Calculated properties

Crystal	Space group	System	Theory	Remark	Result
YGaSi2	P4/mmm	on the lattice of YGaAl2	PBEsol+SOC	doubtful	⟨v_F⟩ 6.879 10⁵ m/s
CaZrPd₂	P4/mmm	-	HSEsol	-	computed band-gap energy 0.00 eV
HfPtAg₂	I4/mmm	at the lattice parameters of HfPtPd₂	LAK	-	electronic density of states near the Fermi level (within about 0.2 eV) 0.375 states/eV per atom; ⟨v_F⟩ 5.365 10⁵ m/s
TlTaF₆	Fm3̄m	-	SevenNet-l3i5 (machine-learned potential)	-	softest optical mode frequency at q = 0 (negative if unstable) -31.12 cm-1
YV₂Ga₂	I4/mmm	under 5 GPa	r2SCAN meta-GGA	-	electronic density of states near the Fermi level (within about 0.2 eV) 0.874 states/eV per atom
RbLiMgSe₂	I4̄m2	-	DFT (PBEsol)	-	bulk modulus B_0 24 GPa
Cd₆Zn₂SSe₇	P3m1	(0001) plane strained biaxially by +1.5%	HISS	-	volume 27.1 Å3/atom
Mg4VPAs6	Cm	-	r2SCAN meta-GGA	-	mean nearest-neighbour (NN) distance of phosphorus for a coordination number of 4 2.299 Å; mean nearest-neighbour (NN) distance of vanadium for a coordination number of 4 2.357 Å